amorphous Ga-Zn-O with Ga:Zn = 1:5, Zn atom (neighbours O at 1.94, 1.95, 2.09 and 2.26 Å; nearest metal Zn at 2.78 Å; 2.32 Å from the defect) at an O vacancy (charge +1; the missing O was bonded to 4 Zn; nearest metals Zn at 1.8 Å, Zn at 2.3 Å, Zn at 2.5 Å, Zn at 2.7 Å and Zn at 3.1 Å)
functional: HSE06 on r²SCAN geometries
remark: a learned potential made the glass; it may ionize in a larger cell; this form is never the stable one in HSE06
N$_s$↑ − N$_s$↓ in the atom's PAW sphere: 0.004 electrons
atomic p spin population (PAW sphere): 0.005 electrons
on-site d spin population (PAW sphere): 0.004 electrons

iridium (211) surface with adsorbed HCOO, surface cell area 1.09 nm²
functional: r²SCAN+rVV10//rev-vdW-DF2
integral formation energy per adsorbate at 0.9 nm⁻² coverage, vs. H$_2$O(g), CH$_4$(g) and H$_2$(g): 0.46 eV
integral formation energy per adsorbate at 2.7 nm⁻² coverage, vs. H$_2$O(g), CH$_4$(g) and H$_2$(g): 0.47 eV
integral formation energy per adsorbate at 3.7 nm⁻² coverage, vs. H$_2$O(g), CH$_4$(g) and H$_2$(g): 0.65 eV
integral formation energy per adsorbate at 4.6 nm⁻² coverage, vs. H$_2$O(g), CH$_4$(g) and H$_2$(g): 0.75 eV
integral formation energy per adsorbate at 5.5 nm⁻² coverage, vs. H$_2$O(g), CH$_4$(g) and H$_2$(g): 0.81 eV
integral formation energy per adsorbate at 7.3 nm⁻² coverage, vs. H$_2$O(g), CH$_4$(g) and H$_2$(g): 1.19 eV

monoclinic (P21/c) ZrO2 with N on 3.12% of the anion sites and H on 3.12% of the anion sites, relaxed lattice, Zr$_{32}$O$_{60}$N$_2$H$_2$ simulation cell
functional: r²SCAN+rVV10
average QTAIM atomic charge of Zr: 2.66 e
average QTAIM atomic charge of O: -1.34 e
average QTAIM atomic charge of N: -1.69 e
average QTAIM atomic charge of H: -0.63 e

Sn$_2$AuLi$_2$ (I4$_1$/amd), at the r2SCAN equilibrium geometry
functional: PBEsol
Sharvin conductance per unit area through the (001) plane: 0.334 ×10¹⁵ S/m²
Sharvin conductance per unit area through the (100) plane: 0.423 ×10¹⁵ S/m²
Sharvin conductance per unit area through the (110) plane: 0.430 ×10¹⁵ S/m²
Sharvin conductance per unit area through the (101) plane: 0.422 ×10¹⁵ S/m²
Sharvin conductance per unit area through the (111) plane: 0.428 ×10¹⁵ S/m²

amorphous SiO$_2$ film surface with an areal OH density of 4.1/nm², tricarbonyl(cycloheptatriene)molybdenum adsorbed on a full inhibitor layer of butylphosphonic acid (bound by BuPO3H2 + OH* → PC4H10O3* + H2O; 3.4 per nm²), 1.45 nm² supercell
functional: r²SCAN+rVV10
remark: not checked against measurements; one patch of a glass that a learned potential made; the slab has a lower form
molecular adsorption energy, E(surface + molecule) − E(surface) − E(molecule): -0.76 eV

rhombohedral Bi$_2$Te$_3$ (R$\bar{3}$m), Cl interstitial, at the chemical-potential limit giving the lowest formation energy, Δμ(Cl) = -1.47 eV (elemental reference)
functional: r²SCAN+rVV10 with HSE06 band edges
remark: a lower state may be missing; not converged with the cell's size; not checked against measurements
formation energy E$_f$ of the defect with charge +1 for a Fermi level at the top of the valence band: 1.56 eV
formation energy E$_f$ of the defect with charge 0 for a Fermi level at the top of the valence band: 2.28 eV
formation energy E$_f$ of the defect with charge -1 for a Fermi level at the top of the valence band: 2.32 eV
formation energy with the Fermi level at midgap: 1.90 eV

isolated Mn⁰–Bi⁰ atom pair, CM-frame energies, classical scattering off the repulsive wall of the lowest electronic state found
functional: scalar-relativistic ωB97M-V
remark: not checked against measurements
elastic momentum-transfer cross section Q$_m$ at 100 eV: 4.97 Å²
elastic momentum-transfer cross section Q$_m$ at 300 eV: 3.09 Å²
elastic momentum-transfer cross section Q$_m$ at 1000 eV: 1.68 Å²
elastic momentum-transfer cross section Q$_m$ at 3000 eV: 0.915 Å²

clean Ge(100)-p(2×2) with buckled dimers, reaction SiHCl3 → SiHCl2* + Cl*, in-plane cell area 1.28 nm², pressure of the gas 10 Pa
functional: transition-state theory on r²SCAN+rVV10
remark: this method missed its lab check on sticking probabilities; a lower path may exist; the product can fall back, so it assumes a further step that takes 1 s
log10 of the net turnover frequency in s⁻¹ at 150 °C, neglecting competing reactions: -0.3
log10 of the net turnover frequency in s⁻¹ at 250 °C, neglecting competing reactions: -0.2
log10 of the net turnover frequency in s⁻¹ at 350 °C, neglecting competing reactions: -0.2
log10 of the net turnover frequency in s⁻¹ at 450 °C, neglecting competing reactions: -1.1

amorphous In-Ga-Zn-O (In:Ga:Zn = 2:1:2), O atom (bonded to 1 In and 3 Zn; 3.21 Å from the defect) at an O vacancy holding two H (charge 0; as two H on metals; the missing O was bonded to 1 In, 1 Ga and 2 Zn; nearest metals Zn at 2.0 Å, Zn at 2.0 Å, Ga at 2.5 Å, In at 2.8 Å and Zn at 3.1 Å)
functional: LAK on r²SCAN geometries
remark: such values missed their lab check; a learned potential made the glass; includes a lasting rearrangement of the glass
C_Q(¹⁷O): -2.23 MHz

gaseous InMe2(iBu), name: isobutyldimethylindium
functional: PBE0-D3(BJ)//ωB97X-D3(BJ)
remark: not checked against measurements
vertical ionization potential: 8.34 eV
adiabatic ionization potential: 7.41 eV
adiabatic electron affinity EA_ad: 0.29 eV
E(neutral) − E(anion) at the anion's equilibrium geometry: 1.01 eV

Ru(0001)-(2×2) with 0.25 ML of O in hcp sites, C atom (in C9H9O3Ru; bonded to 2 H and C, and to Ru of the surface) of the adsorbed product of the step Ru(dmbd)(CO)3 → C9H9O3Ru* + H* (Ru(dmbd)(CO)3 dissociates at a C-H bond of one of the diene's methyls; dmbd = 2,3-dimethylbutadiene), surface concentration Γ = 0.99 nm⁻²
functional: RPBE ΔSCF on r²SCAN+rVV10 geometries
remark: not checked against measurements; the product may have lower forms
core-level C 1s binding-energy shift (relative to C bonded to 2 H, C and Ru in gaseous Ru(dmbd)(CO)3, after adding the adsorbate-free surface's work function): -1.56 eV

amorphous InGaZnO4, O atom (bonded to 1 In, 1 Ga and 2 Zn; 2.58 Å from the defect) at an O vacancy holding two H (charge 0; as two H on metals; the missing O was bonded to 3 In and 1 Zn; nearest metals Zn at 1.9 Å, In at 2.2 Å, In at 2.2 Å, In at 2.3 Å and Zn at 3.0 Å)
functional: r²SCAN
remark: not checked against measurements; a learned potential made the glass; with the core hole its sign may differ
initial-state O 1s core-level binding energy shift relative to the O average in the defect-free film: -0.19 eV
O 1s binding energy shift without final-state effects, relative to the same atom in the absence of the defect: 0.06 eV

B-doped wurtzite GaN with B on 8.33% of cation sites, (0001) film, biaxial strain ε = -3%, one quasi-random cation arrangement in a Ga$_{44}$B$_4$N$_{48}$ cell
functional: r²SCAN+rVV10
volume per cation site: 20.57 Å³
c/a ratio: 1.706
mean u parameter: 0.3697
average biaxial film stress σ$_f$ (compressive negative): -15.9 GPa

In$_2$O$_3$ with an amorphous structure, O atom (bonded to 4 In at 2.10 to 2.33 Å), defect-free quenched configuration #3
functional: r²SCAN
remark: such values missed their lab check; a learned potential made the glass
C_Q(¹⁷O): 2.56 MHz
quadrupole asymmetry parameter η: 0.69

wurtzite ZnO alloyed with Li and Al at 8.33% and 8.33% of the cation sites, respectively, zero stress, one Zn$_{40}$Li$_4$Al$_4$O$_{48}$ special quasirandom structure (SQS)
functional: r²SCAN+rVV10
average QTAIM atomic charge of Zn: 1.29 e
average QTAIM atomic charge of Li: 0.89 e
average QTAIM atomic charge of Al: 2.56 e
average QTAIM atomic charge of O: -1.36 e

gas-phase reaction MoO2Br2 + SiH4 → MoO2HBr + SiH3Br
functional: PBE0-D3(BJ)
remark: not checked against measurements
H$_{TS}$ − ΣH(separated reactants) at 298 K, one step: 98.8 kJ mol⁻¹
entropy change from separated reactants to the transition state of one step (298 K, 1 bar): -136 J/(mol K)

the reaction CNC(CH3)(O)NC* → CNC(CH3)NC* + O* on Ni(111)
functional: RPBE//rev-vdW-DF2
activation energy from the adsorbed reactant: 0.39 eV

Si$_{0.5}$Ge$_{0.5}$(100)-(2×1) with the dangling bond of each dimer atom saturated by one H, reaction Si-H* + SiMe3(NMe2) → Si-SiMe3* + HNMe2 (SiMe3(NMe2) = (dimethylamino)trimethylsilane), in-plane cell area 1.22 nm², pressure of the gas 10 Pa
functional: transition-state theory on HSE06-D3(BJ)//r²SCAN+rVV10
remark: r2SCAN+rVV10 missed its lab check on sticking probabilities; one random arrangement of the alloy; with estimated vibrations
log10 of the net turnover frequency in s⁻¹ at 150 °C, neglecting competing reactions: -10.9
log10 of the net turnover frequency in s⁻¹ at 250 °C, neglecting competing reactions: -9.2
log10 of the net turnover frequency in s⁻¹ at 350 °C, neglecting competing reactions: -8.0
log10 of the net turnover frequency in s⁻¹ at 450 °C, neglecting competing reactions: -7.1

dissociation of adsorbed CH$_3$CC into adsorbed CH$_2$CC and H on Mo(321)
functional: harmonic transition-state theory on optB88-vdW//rev-vdW-DF2
remark: the same calculation in rev-vdW-DF2 missed its lab check on barriers
200 °C forward rate constant, log10(k/s⁻¹): 8.6
300 °C forward rate constant, log10(k/s⁻¹): 9.3
400 °C forward rate constant, log10(k/s⁻¹): 9.9
common logarithm of the rate constant of the back reaction in s⁻¹ per site, at 300 °C and unit coverages: 6.2

2H-AlN, Al-site As, charge state -2
functional: r²SCAN
mean Bader charge on 2 N atoms at 2.0 Å from the defect centre: -2.12 e
Bader charge of one N atom 2.5 Å from the defect center: -2.32 e
Bader charge of one Al atom 2.6 Å from the defect center: 2.40 e
Bader charge of one Al atom 2.7 Å from the defect center: 2.40 e
Bader charge of one N atom 2.9 Å from the defect center: -2.32 e
mean Bader charge on 2 Al atoms at 2.9 Å from the defect centre: 2.39 e

isolated Ne⁰–Bi⁰ atom pair, lowest state found, a positive value means Bi is the positive end of the dipole
functional: scalar-relativistic r²SCAN
dipole moment function μ(R) at R = 3.25 Å: -0.23 D
dipole moment function μ(R) at R = 3.5 Å: -0.13 D

amorphous In-Ga-Zn-O (In:Ga:Zn = 3:1:2), O atom (of a hydroxyl; neighbours Zn at 1.94 Å (which has 4 O), Zn at 2.11 Å (4 O), In at 2.30 Å (6 O); H at 0.975 Å; 0.98 Å from the defect) at interstitial H (charge +1; as a hydroxyl; nearest metals Zn at 2.3 Å, Zn at 2.5 Å, Zn at 2.5 Å, In at 2.6 Å and In at 2.7 Å), 1 eV broadening, energies calibrated against the measured ZnO peak
functional: r²SCAN with a full core hole
remark: not checked against measurements; a learned potential made the glass
σ$_{peak}$ (O K-edge absorption, 1st of 3 peaks): 1.37 Mb
cross section at the 2nd of 3 maxima in the O K-edge NEXAFS: 1.30 Mb
σ$_{peak}$ (O K-edge XAS, peak 3 of 3): 1.01 Mb

amorphous In-Ga-Zn-O (In:Ga:Zn = 4:1:1), Ga atom (bonded to 6 O at 1.94 to 2.15 Å), defect-free quenched configuration #4
functional: r²SCAN
remark: such values missed their lab check; a learned potential made the glass
⁷¹Ga quadrupolar coupling constant C_Q: 13.9 MHz
quadrupole asymmetry parameter η: 0.61

substrate-free HfO$_2$ film with a thickness of 6 cation layers, cut parallel to the (001) plane of the polar Pca21 crystal, c-axis polarization, 1×2 cell (52 Å²) containing 1 O vacancy and 2 Sc in place of Hf, the dopants in the outermost cation plane on the P− side, with 2 OH⁻ adsorbed on P+ and 2 H⁺ on P−
functional: r²SCAN on r²SCAN+rVV10 geometries
remark: not checked against measurements; sensitive to the arrangement of H
vacuum-level offset of the doped film minus that of the undoped film (positively polarized surface relative to negatively polarized surface): 0.03 eV

short-circuited SrRuO$_3$/KNbO$_3$/SrRuO$_3$ (001) capacitor with a tetragonal P4mm film and RuO$_2$-terminated electrodes, 17 cation planes thick, ending in KO, cubic perovskite SrRuO3 strained to fit the film, abrupt single-domain model, planes counted from the interface that the polarization points away from
functional: r²SCAN+rVV10
remark: not checked against measurements
local cation–anion polar displacement normal to the interface at cation plane 7: 0.06 Å
local cation–anion polar displacement normal to the interface at cation plane 8: 0.11 Å
local cation–anion polar displacement normal to the interface at cation plane 9: 0.06 Å
local cation–anion polar displacement normal to the interface at cation plane 10: 0.11 Å
local cation–anion polar displacement normal to the interface at cation plane 11: 0.06 Å
local cation–anion polar displacement normal to the interface at cation plane 12: 0.11 Å

bare Cu(111), reaction [C4H9S]* + MoO2Cl2 → Cl* + [C4H9S]MoO2Cl at a full inhibitor layer of butanethiol (bound by BuSH → C4H9S* + ½ H2; 6.1 per nm²), less one molecule per cell,, 1.48 nm² cell, gas at 10 Pa
functional: transition-state theory on r²SCAN+rVV10
remark: not checked against measurements; from a constrained structure, not a true saddle; the top may be a constrained point on the way into the layer; with estimated vibrations
Arrhenius activation energy of the reaction from the adsorbed state at 400 °C: 0.64 eV
lg(A/s⁻¹) for the forward reaction of the adsorbed reactant, T = 400 °C: 12.4
log10[k(400 °C)/s⁻¹] for the adsorbed precursor state reacting: 7.6
log10 of the backward rate constant (s⁻¹) at 400 °C: 10.1
decadic logarithm of the reaction probability per incident molecule at 400 °C: -2.2

amorphous In-Ga-Zn-O (In:Ga:Zn = 1:2:1), O atom (neighbours Ga at 1.83 Å (which has 4 O), Ga at 1.91 Å (3 O), Ga at 1.92 Å (4 O); 2.87 Å from the defect) at an O vacancy (charge +1; the missing O was bonded to 2 Ga and 1 Zn; nearest metals Ga at 1.6 Å, Zn at 2.6 Å, Ga at 2.7 Å, Ga at 2.9 Å and Ga at 3.1 Å)
functional: HSE06 on r²SCAN geometries
remark: not checked against measurements; a learned potential made the glass; this form is never the stable one in HSE06
contact hyperfine parameter for O-17: -84.0 MHz
principal ¹⁷O HFCC (smallest in magnitude): -74.0 MHz
principal ¹⁷O hyperfine coupling constant of intermediate magnitude: -75.0 MHz
¹⁷O HFC tensor principal value of greatest magnitude: -104 MHz

the reaction SiOCH(CH2N(CH3)2)(CH3)* → dmap* + Si* on Ni/Si-terminated NiSi(111), dmap: 1-dimethylamino-2-propoxide
functional: RPBE//rev-vdW-DF2
remark: a lower path, on which other bonds change too, may exist; a much lower path may exist
activation energy from the adsorbed reactant: 1.41 eV

isolated Mn⁰–Rh⁰ atom pair, lowest-energy spin-unrestricted solution found
functional: scalar-relativistic r²SCAN
N$_α$ − N$_β$ at R = 0.6 Å: 2
N$_α$ − N$_β$ at R = 0.7 Å: 4
N$_α$ − N$_β$ at R = 0.8 Å: 4
N$_α$ − N$_β$ at R = 0.9 Å: 4
N$_α$ − N$_β$ at R = 1 Å: 2
N$_α$ − N$_β$ at R = 1.1 Å: 2

single H atom inserted into amorphous Cu$_{50}$Zr$_{50}$, single cell, highest saddle point on the lowest-barrier percolation path, Zr neighbors at 1.91, 1.92 and 1.92 Å, no ZPE correction
functional: r²SCAN
remark: this method missed its lab check on diffusion barriers; for H in metallic glasses such barriers are mostly above the measured ones; a learned potential made the glass
permeability activation energy E$_Φ$ per atom referenced to H$_2$(g): -0.37 eV
diffusion energy barrier: 0.66 eV

dissociative electron attachment to gas-phase NbO(NH$_2$) producing NbO⁻ and NH$_2$
functional: ωB97M-V//ωB97X-D3(BJ)
remark: not checked against measurements
0 K thermochemical threshold energy: 2.51 eV

BuPO3H2 adsorbed on hydroxylated monoclinic HfO2(-111), with 2.3 terminal OH and 2.3 bridging OH per nm², adsorbed as the whole molecule, 0.76 per square nanometre
functional: r²SCAN+rVV10
remark: at best metastable, as a reacted form is lower in r2SCAN+rVV10
shortest bond from adsorbate O to surface Hf: 2.11 Å
shortest hydrogen-to-acceptor distance, O-H···O, with the H from the adsorbate: 1.42 Å
largest adsorption-induced change in O-H bond length: 0.093 Å
largest adsorption-induced change in P-O bond length: -0.058 Å
largest Δd(C-C) on adsorption: 0.012 Å